Calculated properties

cadmium fluoride (CdF2), sheet, uniaxial ε = +1.6% along the shortest lattice translation by r2SCAN meta-GGA => electron affinity 4.55 eV
selenium (Se) in No. 51, biaxially strained by -0.75% in the (010) plane by DFT (PBEsol) => longest distance from Se to its first shell of neighbours 2.959 Å, strain normal to the (010) plane 0.241 %
α-germanium telluride, P = 6 GPa by r2SCAN meta-GGA => lowest optical phonon at the zone centre (negative if imaginary) 81.86 cm⁻¹
molybdenum phosphide (MoP) in No. 194, NiAs-type input structure by WC => density of states within about 0.2 eV of the Fermi level 0.420 states/eV per atom, mean Fermi velocity 6.026 10⁵ m/s